Calculated properties

Q: What does r2SCAN meta-GGA give for SrMg2InSi (I4mm, tetragonal)?
A: The mean Bader atomic volume of strontium is 21.0 Å³, the mean Bader atomic volume of magnesium is 8.2 Å³, the mean Bader atomic volume of indium is 45.8 Å³ and the mean Bader atomic volume of silicon is 42.2 Å³.

Q: What does r2SCAN meta-GGA give for AuSb2P (Pmm2, orthorhombic)?
A: The ratio of absorption cross-section to particle volume for a small sphere suspended in water at wavelengths of 400 to 700 nm is 9.0 μm²/μm³ and the ratio of absorption cross-section to particle volume for a small sphere suspended in water at wavelengths of 700 to 1350 nm is 3.4 μm²/μm³.

Task: estimate the r2SCAN+rVV10 result for CsCeS2 (R-3m, rhombohedral).
Answer: m(Ce) 0.99 μ_B

Task: estimate the r2SCAN+rVV10 result for Tl3CmCl6 (P21/c).
Answer: total magnetization 7 μB per formula unit and spontaneous magnetization 0.26 T